Calculated properties

1. Os2Si2Zr(010) surface (space group #61): DFT (r2SCAN) (remark: on (010), next to Os and Zr) adsorption energy ΔE_ads of H2 dissociated into neighboring fragments, calculated with r2SCAN -0.91 eV
2. La6O36Sb6TcThTi4 (space group #150): DFT (r2SCAN) formation energy from the elements -2.8 eV/atom
3. Si9Sn (space group #4): hybrid DFT (HSE06) calculated Eg (direct) 1.52 eV, calculated band gap with SOC 0.93 eV
4. Ca15AgO16 (space group C2/m): r2SCAN0 atomic volume 14 Å^3/atom
5. Cu16O24OsSi7 (space group #6): B3LYP formation energy from the elements -1.6 eV/atom
6. BaCaCsH3S(001) surface (space group #129): DFT (r2SCAN) surface formation energy 0.1 J m-2
7. HfN8Si5 (space group #36): hybrid DFT (HSE06) calculated Eg (direct) 3.83 eV, calculated band gap with SOC 3.70 eV, mass per unit volume 4.60 g/cm^3, decomposition energy (negative if stable) 62 meV per atom
8. CdPb2S3 (space group #156): hybrid DFT (HSE06) calculated VBM–CBM gap 1.5 eV
9. ReSTe (space group #216): DFT (r2SCAN) formation energy from the elements -0.4 eV/atom
10. CoLiO7P2 (space group #4): r2SCAN+U atomic volume 12 Å^3/atom
11. BBe2LiO4 (space group #121), neutral O vacancy: DFT (r2SCAN) change in total cell magnetization due to one vacancy 0.00 Bohr magnetons
12. C4CsV4 (space group #65): DFT (r2SCAN) (remark: the magnetic order is undecided) site magnetic moment (max.) 0.40 Bohr magnetons, magnetization 0.14 T, magnitude of the spin polarisation of the Fermi-level density of states 21 %, lowest energy among non-FM spin configurations, referenced to FM 6 meV per magnetic atom
13. L21 Co2FeSi(110) surface: DFT (r2SCAN) work function Φ 4.9 eV
14. PdTeSe (space group P3m1): r2SCAN+rVV10 mass per unit volume 7.87 g/cm^3, decomposition energy (negative if stable) -4 meV per atom, cohesive energy per atom 3.54 eV/atom, total density of states (TDOS) at EF 0.43 per eV per atom
15. Ba2WP3 (space group C2/m): DFT (r2SCAN) formation energy from the elements -0.9 eV/atom
16. Ag2CuS4Sb (space group #121): HSE06 with spin-orbit coupling calculated VBM–CBM gap 0.7 eV